Computed values

Q: What does rev-vdW-DF2 give for Sc on the Sr site (Sc_Sr) in SrCaZn2Sn2 (space group P3m1) (substitution level 1/4) (remark: doubtful: it includes the strain energy of another functional's geometry)?
A: The substitutional energy is 0.86 eV.

Q: What does PET-OMat-S (machine-learned potential) give for Pd substituting for Ir in UIrSi3 (space group I4mm) (1 in 5)?
A: The substitutional energy is 1.04 eV.

Task: estimate the r2SCAN+D3(BJ) result for As on the S site (As_S) (site 2 of 3) in In6TeS3Se2 (space group P3m1) (substitution level 1/9).
Answer: substitutional energy 1.74 eV

Q: What does HSE give for Re on the Nb site (Re_Nb) (12-fold site) in Nb5Te4 (space group I4/m) (substitution level 1/25)?
A: The substitutional energy is 0.67 eV.